Task: estimate the r2SCAN result for Co1 Ga2 Ni5 in Pbam, orthorhombic.
Answer: ΔH$_f$ -0.23 eV per atom

Q: What does r2SCAN give for Cs3 F8 Sb1 in P6$_3$mc, hexagonal?
A: The ΔH$_f$ is -2.84 eV per atom.

Q: What does r2SCAN give for Fe1 Ge1 Ti1 in Amm2, orthorhombic?
A: The ΔH$_f$ is -0.50 eV per atom.

Task: estimate the r2SCAN result for Li2ErSbS4 in P2/m.
Answer: ΔH$_f$ -1.43 eV per atom